Task: estimate the DFT (r2SCAN) result for Ge-Se-S-Te glass (28 at.% Se, 19 at.% S and 8 at.% Te, balance Ge) (remark: a learned potential made the glass).
Answer: static k value 16.2

Task: estimate the r²SCAN with HSE06's shift result for Se-As-Ge glass (35 at.% As and 17 at.% Ge, balance Se) (remark: a learned potential made the glass; this method failed a lab check: Tauc gap, between like materials).
Answer: theoretical Tauc bandgap Eg 1.37 eV

Q: What does r²SCAN with HSE06's shift give for tantalum aluminum zirconium oxide glass (Al/(Ta+Al+Zr) = 0.3, Zr/(Ta+Al+Zr) = 0.25) (remark: a learned potential made the glass)?
A: The theoretical Tauc bandgap Eg is 4.98 eV and the RI at 633 nm is 2.004.

Q: What does DFT (r2SCAN) give for Se-Ge-As-S glass (22 at.% Ge, 9 at.% As and 7 at.% S, balance Se) (remark: a learned potential made the glass)?
A: The static k value is 7.70.